Q: What does DFT-r2SCAN give for Ag<sub>4</sub>(SO<sub>4</sub>)Te (space group P2<sub>1</sub>3)?
A: The largest longitudinal e is 0.05 C/m², the largest longitudinal d is 1.6 pC/N, the largest shear d is 2.8 pC/N, the size of hydrostatic d is 0.0 pC/N, the largest longitudinal g is 15.6 mV m/N and the largest thickness coupling k2 is 0.0 %.

Task: estimate the r2SCAN+rVV10 and r2SCAN result for Ag<sub>3</sub>TaSe<sub>2</sub>S<sub>2</sub> (space group Cmm2).
Answer: largest longitudinal e 0.06 C/m², largest longitudinal d 4.2 pC/N, largest shear d 7.9 pC/N, size of hydrostatic d 0.1 pC/N, largest longitudinal g 89.4 mV m/N and largest thickness coupling k2 0.2 %

Task: estimate the DFT-r2SCAN result for V<sub>2</sub>Fe<sub>3</sub>Ge<sub>2</sub> (space group R3m).
Answer: largest longitudinal e 2.36 C/m², largest longitudinal d 9.7 pC/N, largest shear d 17.9 pC/N, size of hydrostatic d 0.3 pC/N, largest longitudinal g 13.5 mV m/N and largest thickness coupling k2 2.0 %

Task: estimate the r2SCAN+rVV10 and r2SCAN result for InGaAs2 (space group I-42d).
Answer: largest longitudinal e 0.14 C/m², largest longitudinal d 1.5 pC/N, largest shear d 2.7 pC/N, size of hydrostatic d 0.0 pC/N, largest longitudinal g 11.2 mV m/N and largest thickness coupling k2 0.1 %

Task: estimate the DFT-r2SCAN result for Mg<sub>2</sub>(PO<sub>4</sub>)Cl (space group Pna2<sub>1</sub>).
Answer: largest longitudinal e 0.60 C/m², largest longitudinal d 5.8 pC/N, largest shear d 12.3 pC/N, size of hydrostatic d 4.1 pC/N, largest longitudinal g 77.6 mV m/N and largest thickness coupling k2 3.7 %

Task: estimate the r2SCAN+U and HSE06 result for MnTa3(PO4)6 (space group P1).
Answer: largest longitudinal e 0.44 C/m², size of hydrostatic d 1.0 pC/N, largest thickness coupling k2 2.1 % and largest clamped film e31f 0.96 C/m²

Task: estimate the r2SCAN+rVV10 and r2SCAN result for Cd2Sn2SbP3 (space group C2).
Answer: largest longitudinal e 0.06 C/m², largest longitudinal d 1.1 pC/N, largest shear d 2.5 pC/N, size of hydrostatic d 0.2 pC/N, largest longitudinal g 8.0 mV m/N and largest thickness coupling k2 0.0 %

Q: What does r2SCAN+U and HSE06 give for Sr4CoMn2O9 (space group P1)?
A: The largest longitudinal e is 0.30 C/m², the largest longitudinal d is 2.7 pC/N, the largest shear d is 6.0 pC/N, the size of hydrostatic d is 0.1 pC/N, the largest longitudinal g is 16.5 mV m/N and the largest thickness coupling k2 is 0.3 %.

Q: What does DFT-r2SCAN give for DyNiBi (space group F-43m)?
A: The largest longitudinal e is 0.24 C/m², the largest longitudinal d is 2.5 pC/N, the largest shear d is 4.3 pC/N, the size of hydrostatic d is 0.0 pC/N, the largest longitudinal g is 12.4 mV m/N and the largest thickness coupling k2 is 0.2 %.

Q: What does r2SCAN+U and HSE06 give for SnV<sub>3</sub>O<sub>8</sub> (space group Cm)?
A: The largest longitudinal e is 1.22 C/m², the largest longitudinal d is 14.6 pC/N, the largest shear d is 38.2 pC/N, the size of hydrostatic d is 4.2 pC/N, the largest longitudinal g is 50.8 mV m/N and the largest thickness coupling k2 is 2.7 %.

Q: What does r2SCAN+rVV10 and r2SCAN give for BaCa<sub>2</sub>SbAs (space group P4mm)?
A: The largest longitudinal e is 0.56 C/m², the largest longitudinal d is 40.5 pC/N, the largest shear d is 43.1 pC/N, the size of hydrostatic d is 9.5 pC/N, the largest longitudinal g is 361 mV m/N and the largest thickness coupling k2 is 10.6 %.

Task: estimate the r2SCAN+rVV10 and HSE06 result for TiMoTe<sub>3</sub>F (space group P3m1).
Answer: largest longitudinal e 0.36 C/m², largest longitudinal d 9.7 pC/N, largest shear d 10.5 pC/N, size of hydrostatic d 6.6 pC/N, largest longitudinal g 143 mV m/N and largest thickness coupling k2 4.7 %